| Compound | Case | Functional | Remark | Lattice parameter along the a axis [Å] | Lattice constant b [Å] | c-axis lattice constant [Å] | Formula unit volume V_fu [Å^3] | Average M–X–M angle between connected octahedra [deg] | Maximum deviation from 90° of the angles between lattice vectors [deg] |
|---|---|---|---|---|---|---|---|---|---|
| GdScO3 with the perovskite structure | (001) film at +3% biaxial strain, space group Cc, pseudocubic axes a ≤ b | r2SCAN+rVV10 | not checked against measurements | 4.068 | 4.068 | 3.944 | 65.21 | 142.7 | 1.6 |